According to r²SCAN, Cr2RuRh in Pmmn (remark: metallic, and in good metals electrons carry most of the heat) has a Pugh ratio (K/G) of 2.05, a longitudinal wave speed c<sub>L</sub> of 5.85 km/s, a shear wave velocity of 3.18 km/s, a mean acoustic wave velocity of 3.55 km/s, a Θ<sub>D</sub> of 445 K and a minimum lattice contribution to the thermal conductivity of 1.2 W m-1 K-1.

At the r²SCAN level, Mn<sub>2</sub>NiZnN (manganese nickel zinc nitride) in P4/mmm shows an electronic DOS at the Fermi energy of 0.45 per eV per atom.

According to r2SCAN+U, Co<sub>3</sub>F<sub>5</sub>O in P-1 has a stiffness matrix element C<sub>11</sub> of 174 GPa, a stiffness matrix element C<sub>12</sub> of 108 GPa, a stiffness matrix element C<sub>13</sub> of 93.9 GPa, a stiffness matrix element C<sub>22</sub> of 193 GPa, a stiffness matrix element C<sub>23</sub> of 87.1 GPa and a stiffness matrix element C<sub>33</sub> of 191 GPa.

At the r²SCAN level, Li<sub>3</sub>Dy<sub>2</sub>ErS<sub>6</sub> (lithium dysprosium erbium sulfide) in C2/m shows an a-axis electron effective mass of 0.43 m_0, an electron effective mass along b of 0.44 m_0 and a m<sub>e</sub>* (⊥ ab) of 0.55 m_0.

According to r²SCAN, Zr<sub>2</sub>Ta<sub>4</sub>Al<sub>3</sub>C<sub>3</sub> (zirconium tantalum aluminum carbide) in C2/c has a bulk modulus K of 179 GPa.

According to r²SCAN, Heusler MgPd<sub>2</sub>Sb has a Pd 4d PDOS at E<sub>F</sub> (states/eV/Pd atom) of 0.20, a Sb 5s PDOS at E<sub>F</sub> (states/eV/Sb atom) of 0.067 and a Sb 5p PDOS at E<sub>F</sub> (states/eV/Sb atom) of 0.48.

According to r²SCAN, Li<sub>3</sub>NdSe<sub>3</sub> (lithium neodymium selenide) in R-3 has a m<sub>n</sub>* parallel to the (001) plane of 0.83 m_0 and an effective mass of electrons along the crystallographic c axis of 3.4 m_0.

At the r2SCAN+rVV10 level, KCaAs (potassium calcium arsenide) in P4/nmm shows a calculated smallest valence-to-conduction band separation at the same k-point of 2.09 eV.

At the r2SCAN+U level, V<sub>2</sub>WO<sub>6</sub> (vanadium tungsten oxide) in P4<sub>2</sub>/mnm shows an electron effective mass m* of 2.30 m_0.

At the r2SCAN+rVV10 level, I<sub>2</sub>La<sub>2</sub>Te in R-3m shows a Te 5p-band center vs. E<sub>F</sub> (occupied states) of -4.19 eV, a n(I 5p) per atom summed over filled states of 5.2 and an I 5p-band center vs. E<sub>F</sub> (occupied states) of -4.35 eV.

According to r²SCAN, the Ti-Co-Zn compound TiCo<sub>3</sub>Zn<sub>2</sub> in Cmmm has a main component V<sub>zz</sub> of the EFG tensor at Ti of -0.71 ×10²¹ V/m², a η of the EFG at Ti of 0.48, an unsigned quadrupole coupling constant (QCC) of Ti of 4.26 MHz and a highest NQR transition frequency for Ti of 0.891 MHz.

According to r²SCAN, HfZrPdZn in P4mm has a ΔH<sub>f</sub> of -0.43 eV atom⁻¹.

According to r2SCAN+U, Na<sub>3</sub>CoO<sub>4</sub> (sodium cobalt oxide) in Fmm2 has a magnetic moment per atom of 0.00 μB/atom.

According to r²SCAN, the Sr-In-Sn compound SrInSn<sub>3</sub> in Pnma has an electronic density of states N(E<sub>F</sub>) with SO coupling of 0.50 per eV per atom.

According to r2SCAN + spin-orbit coupling, C13H11ClO3S in P-1 has a valence-band spin-splitting energy of 0.00 meV, a valence-band spin-splitting strength α<sub>v</sub> of 0.00 eV Å, a conduction-band spin splitting of 0.00 meV and a conduction-band spin-splitting coefficient α of 0.00 eV Å.

According to r²SCAN, Mn<sub>2</sub>Ru<sub>4</sub>GaGe (manganese ruthenium gallium germanide) in R-3m has an average Bader volume per Mn atom of 9.7 Å³, an average Bader volume per Ru atom of 15.9 Å³, an average Bader volume per Ga atom of 11.1 Å³ and an average Bader volume per Ge atom of 12.3 Å³.